DFT results

SnTiSe4 [P-42c], at 4.5 GPa | DFT (LDA) | DOS within ~0.4 eV of E_F: 0.255 states/eV per atom
D022 VAl3, +2% equibiaxial strain in (110) | DFT (LDA) | DOS within ~0.2 eV of E_F: 0.261 states/eV per atom | mean Fermi velocity ⟨v_F⟩: 1.999 10⁵ m/s | ΔE vs. the undeformed cell: 11.39 meV atom⁻¹ | mean biaxial stress (tension positive): 6.283 GPa
SnHgS2 [P3m1, trigonal], at 2 GPa | SCAN | harmonic mean of the directional hole effective masses: 0.540 m_e
chalcostibite CuSbS2, at 1.5 GPa | DFT-PBEsol | harmonic mean of the directional hole effective masses: 2.165 m_e
PbS2 [P21/c] | r2SCAN+rVV10 (remark: without LO-TO splitting) | highest optical phonon frequency at Γ: 494 1/cm
CuTa2O6 [P42/mnm, tetragonal] | r2SCAN+rVV10 | largest local spin magnetic moment μ_spin: 0.693 μ_B
YTiF6 [Fm-3m], +1% biaxial strain in the (110) plane, other dimensions held | DFT-PBEsol | DOS within ~0.2 eV of E_F: 0.891 states/eV per atom | spin polarisation near the Fermi level: 100 % | largest local spin magnetic moment μ_spin: 0.692 μ_B | ΔE vs. the undeformed cell: 2.246 meV atom⁻¹ | mean biaxial stress (tension positive): 1.935 GPa
La4SbP2S [P2/m, monoclinic] | MS0 | E_form: -1.8 eV per atom